Calculated properties

When monoclinic Fe2P2O7 (space group C2/m) is calculated with r²SCAN+U, the ΔE_hull is 84 meV atom⁻¹ and the theoretical density is 2.39 g/cm³.
We ran r²SCAN+rVV10 shifted to the HSE06 gap on C26H18N6O12 (space group P-1) and found that its long-wavelength refractive index is 1.88, its optical permittivity ε_opt is 3.54, its 589 nm refractive index is 1.98, its static electronic birefringence is 0.657, its Δn(589 nm) is 0.796 and its Abbe number (νd) is 11.
We ran r²SCAN+U shifted to the HSE06 gap on monoclinic YbNi2F8 (space group C2) and found that its refractive index at 52° from [001] at a wavelength of 589 nm is 1.69, its RI at 589 nm (vibration direction 35° from a) is 2.05 and its n (λ = 589 nm, E at 40° to b) is 2.27.
When AcCmV2O8 (space group I-4m2) is calculated with r2SCAN meta-GGA, the ΔE_hull is 19 meV atom⁻¹, the atomization energy per atom is 6.49 eV/atom, the theoretical density is 6.37 g/cm³, the M_tot is 7 μB per formula unit and the E_form (SOC) is -3.204 eV/atom.
When SrCu(TeO3)2 (space group C2/c) is calculated with r²SCAN+U, the maximum local spin magnetic moment μ_spin within a sphere is 0.68 μ_B and the energy difference E_non-AM − EAM between the most stable non-altermagnetic and altermagnetic orders is -3.2 meV per magnetic atom.
When trigonal Cs3Ag2NpBr9 (space group P-3m1) is calculated with r²SCAN+U, the absolute local spin moment on Np including SOC is 2.91 μ_B.
We ran r2SCAN meta-GGA on Ni6AsTe2 (space group I4mm) and found that its imaginary part of the dielectric constant due to interband transitions at 3 eV is 9.5 and its imaginary part of the dielectric constant due to interband transitions at 5 eV is 7.2.
When orthorhombic NaCuCd2F8 (space group Cmmm) is calculated with r²SCAN shifted to the HSE06 gap, the direct-transition absorption onset at α = 1 × 10⁴ cm⁻¹ is 3.38 eV, the calculated absorption onset relative to the band gap is 0.13 eV, the direct-transition absorption onset at α = 10 × 10⁴ cm⁻¹ is 3.49 eV, the α_dir(589 nm) is 0.00 per μm and the theoretical maximum power conversion efficiency of a 0.5 μm thick solar cell from direct absorption is 1.9 %.
When HfNbRu2 (space group P4/mmm) is calculated with r2SCAN meta-GGA, the net spin moment is 0.1 Bohr magnetons per atom.
We ran r2SCAN meta-GGA on trigonal PtAlIrO6 (space group P-31c) and found that its 5d-projected local density of states at the Fermi level per eV per platinum atom is 0.36, its 3p-projected local density of states at the Fermi level per eV per aluminum atom is 0.017, its 5d-projected local density of states at the Fermi level per eV per iridium atom is 1.03 and its 2p-projected local density of states at the Fermi level per eV per oxygen atom is 0.25.
We ran r2SCAN meta-GGA on La3Cu6Ga5 (space group Immm) and found that its N(EF) is 0.61 per eV per atom.
When orthorhombic BaGdAuSe2S (space group Cmcm) is calculated with r²SCAN+rVV10 shifted to the HSE06 gap, the calculated absorption onset relative to the band gap is 0.50 eV, the direct-transition absorption onset at α = 10 × 10⁴ cm⁻¹ is 2.98 eV, the α_dir(589 nm) is 0.00 per μm and the theoretical maximum power conversion efficiency of a 0.5 μm thick solar cell from direct absorption is 10.6 %.
When tetragonal Ca2MnF6 (space group P42/mnm) is calculated with r²SCAN+U shifted to the HSE06 gap, the ordinary-ray index of refraction at a wavelength of 589 nm is 1.44 and the RI at 589 nm (along c) is 1.46.
When MgGa2P2 (space group P63/mmc) is calculated with r2SCAN meta-GGA, the average QTAIM atomic volume of Mg is 6.2 Å3, the average QTAIM atomic volume of Ga is 17.0 Å3 and the average QTAIM atomic volume of P is 27.9 Å3.
When orthorhombic InSb(P2O7)2 (space group Pna21) is calculated with r2SCAN meta-GGA, the energy offset between the first and second valence bands is 0.00 eV.
We ran HSE06 hybrid DFT on triclinic Tl2Co(H2P2O7)2·2H2O (space group P-1) and found that its calculated electronic band gap is 5.0 eV.
When K2Pb3(CO3)3F2 (space group P63/mmc) is calculated with r²SCAN+rVV10, the compression modulus is 56 GPa.
We ran r2SCAN meta-GGA on La2PtAgZn (space group P21/m) and found that its ΔEf is -0.7 eV/atom.
We ran r2SCAN meta-GGA on orthorhombic YSeS (space group Immm) and found that its linear pressure coefficient of Eg is -67.0 meV/GPa, its calculated ∂Eg/∂(ln V) is 3.85 eV and its bulk modulus of elasticity is 57.5 GPa.
When Ba3Gd2IrO9 (space group P-3m1) is calculated with r2SCAN meta-GGA, the Nv at room temperature is 6.1e+19 per cm³, the ΔE to next VB (same spin) is 0.00 eV and the absolute VBM↑–VBM↓ separation is 0.07 eV.
We ran r²SCAN+rVV10 on the 119Sn Mössbauer parameters of tetragonal PbMgSnBr6 (space group P42nm) and found that its isomer shift at Sn nuclei (CaSnO3 or SnO2 standard) is 4.25 mm/s, its nuclear quadrupole splitting of Sn is 0.19 mm/s, its EFG Vzz (Sn) is -2.25 ×10²¹ V/m² and its asymmetry parameter of the electric field gradient at Sn is 0.53.
When tetragonal Cs2ThBr5Cl (space group I4mm) is calculated with r²SCAN+rVV10, the ΔEf is -2.2 eV/atom.
When monoclinic La2Y3Sn2 (space group C2/m) is calculated with r2SCAN meta-GGA, the ħω_p is 1.27 eV, the root-mean-square Fermi velocity is 2.00 ×10⁵ m/s, the product of resistivity and mean free path is 66.6 ×10⁻¹⁶ Ω m², the minimum plasma energy ħω_p is 0.37 eV, the ħω_p (max) is 1.85 eV and the resistivity–mean free path product along the best axis is 33.2 ×10⁻¹⁶ Ω m².
We ran r²SCAN+rVV10 shifted to the HSE06 gap on orthorhombic USn2Se4 (space group Pbam) and found that its refractive index na at 589 nm is 3.31, its refractive index for 589 nm light polarised parallel to the b-axis is 3.01 and its RI at 589 nm (along c) is 3.42.
We ran r2SCAN meta-GGA on tetragonal LaRhAg2 (space group I4/mmm) and found that its lightness in the CIE L*a*b* color space is 76, its CIELAB a* is -3, its CIELAB b* (+ yellow, − blue) is -1 and its chroma C* is 3.
When tetragonal HfTiAl2 (space group P4/mmm) is calculated with r2SCAN meta-GGA, the EFG Vzz (Hf) is 9.12 ×10²¹ V/m², the asymmetry parameter of the electric field gradient at Hf is 0.00, the Hf quadrupolar coupling constant CQ (absolute value) is 743 MHz, the highest Hf NQR frequency is 159 MHz, the EFG Vzz (Ti) is 2.71 ×10²¹ V/m² and the asymmetry parameter of the electric field gradient at Ti is 0.00.
We ran r2SCAN meta-GGA on tetragonal DyBi2O4Br (space group P4/mmm) and found that its stiffness coefficient c11 is 176 GPa, its stiffness coefficient c12 is 93.1 GPa, its stiffness coefficient c13 is 32.8 GPa, its stiffness coefficient c33 is 84.3 GPa, its stiffness coefficient c44 is 27.1 GPa and its stiffness coefficient c66 is 88.9 GPa.
We ran r²SCAN+rVV10 on CaZnInBr5 (space group C2/c) and found that its ΔEf is -1.4 eV/atom.
We ran r2SCAN meta-GGA on monoclinic SrPt2AlSn (space group P21/m) and found that its Sn 5p electron count per atom (filled states) is 2.9 and its Sn 5p-band center vs. EF (occupied states) is -3.37 eV.
We ran r2SCAN meta-GGA on monoclinic Ni2CuAl2 (space group C2/c) and found that its volume is 12 A^3/atom.
We ran r²SCAN+SOC on Fe7Co (space group Im-3m) and found that its spin magnetization is 2.52 T.
When trigonal Ba3CeRe2N8 (space group P-3m1) is calculated with r2SCAN meta-GGA, the Re 5d electron count per atom (filled states) is 4.4, the rhenium 5d band centre (filled states only, valence band top at zero) is -4.08 eV, the N 2p electron count per atom (filled states) is 4.1 and the nitrogen 2p band centre (filled states only, valence band top at zero) is -2.12 eV.